compound & system & functional & remark & result \\
\hline
amorphous gallium zinc oxide with an atomic Ga:Zn ratio of 5:1 & O atom (bonded to 3 Ga; 3.43 Å from the defect) at an O vacancy (charge +2; the missing O was bonded to 3 Ga; nearest metals Ga at 1.8 Å, Ga at 2.0 Å, Ga at 2.4 Å, Ga at 3.2 Å and Ga at 3.2 Å) & LAK on r²SCAN geometries & such values missed their lab check; a learned potential made the glass & quadrupole coupling C_Q of ¹⁷O 4.01 MHz \\
amorphous In-Ga oxide (In:Ga = 1:1) & O atom (bonded to 1 In and 2 Ga; 3.65 Å from the defect) at interstitial H (charge +1; as a hydroxyl; nearest metals In at 2.5 Å, Ga at 2.5 Å, Ga at 2.7 Å, Ga at 3.1 Å and Ga at 3.1 Å) & HSE06 on r²SCAN geometries & such values missed their lab check; a learned potential made the glass; includes a lasting rearrangement of the glass & quadrupole coupling C_Q of ¹⁷O 5.84 MHz \\
amorphous indium gallium oxide with an atomic In:Ga ratio of 2:1 & O atom (bonded to 3 In and 1 Ga; 2.97 Å from the defect) at an O vacancy holding one H (charge +1; as H on metal; the missing O was bonded to 2 In and 1 Ga; nearest metals Ga at 1.9 Å, In at 2.1 Å, In at 2.2 Å, In at 3.4 Å and In at 3.6 Å) & r2SCAN & such values missed their lab check; a learned potential made the glass & quadrupole coupling C_Q of ¹⁷O -3.13 MHz; field-gradient asymmetry η 0.51 \\
amorphous gallium zinc oxide with an atomic Ga:Zn ratio of 1:2 & O atom (bonded to 1 Ga and 3 Zn; to 1 Ga and 2 Zn without the defect; 3.96 Å from the defect) at interstitial H (charge -1; as a hydroxyl; nearest metals Zn at 2.2 Å, Zn at 2.4 Å, Zn at 2.5 Å, Zn at 2.6 Å and Zn at 2.7 Å) & HSE06 on r²SCAN geometries & such values missed their lab check; a learned potential made the glass; metals trap two of the electrons, and in HSE06 such forms are almost never as stable as charge +1; includes a lasting rearrangement of the glass & quadrupole coupling C_Q of ¹⁷O -3.40 MHz \\
amorphous In-Ga oxide (In:Ga = 1:5) & O atom (bonded to 2 In and 1 Ga at 1.82 to 2.20 Å), defect-free, quenched sample 7 & LAK on r²SCAN geometries & such values missed their lab check; a learned potential made the glass & quadrupole coupling C_Q of ¹⁷O -3.22 MHz \\
a-In–Ga–Zn–O with cation ratio In:Ga:Zn = 1:1:2 & O atom (bonded to 2 Ga and 1 Zn; 2.84 Å from the defect) at interstitial H (charge +1; as a hydroxyl; nearest metals Ga at 2.5 Å, Zn at 2.6 Å, Ga at 2.7 Å, In at 2.7 Å and In at 2.8 Å) & LAK on r²SCAN geometries & such values missed their lab check; a learned potential made the glass; includes a lasting rearrangement of the glass & quadrupole coupling C_Q of ¹⁷O 4.69 MHz \\
a-In–Ga–Zn–O with cation ratio In:Ga:Zn = 10:1:1 & O atom (bonded to 3 In and 1 Zn; 2.96 Å from the defect) at an O vacancy (charge +2; the missing O was bonded to 2 In and 1 Zn; nearest metals Zn at 2.2 Å, In at 2.3 Å, In at 2.9 Å, Ga at 3.0 Å and In at 3.6 Å) & LAK on r²SCAN geometries & such values missed their lab check; a learned potential made the glass & quadrupole coupling C_Q of ¹⁷O -1.56 MHz \\
glassy In$_2$O$_3$ & O atom (bonded to 3 In; to 4 In without the defect; 3.06 Å from the defect) at an O vacancy holding two H (charge 0; as two H on metals; the missing O was bonded to 4 In; nearest metals In at 2.1 Å, In at 2.2 Å, In at 2.4 Å, In at 2.9 Å and In at 3.9 Å) & LAK on r²SCAN geometries & such values missed their lab check; a learned potential made the glass & quadrupole coupling C_Q of ¹⁷O 4.58 MHz \\